Simulation summary

Pt3Ti2S3Se7 (P3m1), under 3 GPa pressure by r2SCAN+D3(BJ) => volume per atom 19.5 A^3/atom
In4STe5 (C2/m) by HSE06 (remark: doubtful: this method may have relaxed the cell to another structure than the given one) => volume per atom 31.6 A^3/atom
Hg4BeS5 (R3m) by r2SCAN => volume per atom 23.6 A^3/atom
BiCoTa3 (P21/m) by PBEsol => volume per atom 18.2 A^3/atom
TaBiBa2O6 (Pmm2) by MACE-MPA-0 (machine-learned potential) => volume per atom 18.5 A^3/atom
Al13C2 (R-3m) by PET-MAD-S 1.6 (machine-learned potential) => volume per atom 20.8 A^3/atom
PbSn3In4Te4 (Pm) by r2SCAN+D3(BJ) => volume per atom 36.4 A^3/atom
Mg2Pb4Se3Te3 (Cm), under 1.5 GPa pressure by CHGNet 0.3.0 (machine-learned potential) => volume per atom 28.7 A^3/atom
InRu4Nb3 (R-3m) by r2SCAN+D3(BJ)-ATM => volume per atom 15.8 A^3/atom
TiNb8 (I4/mmm), (100)-plane biaxial strain: -3.6% by GFN1-xTB (tight binding) => volume per atom 18.0 A^3/atom
Al2Co8TaW (P3m1) by PBEsol => volume per atom 11.7 A^3/atom
Ga4TeSe3 (Cm) by PET-OMat-S+D3(BJ) (machine-learned potential) => volume per atom 26.0 A^3/atom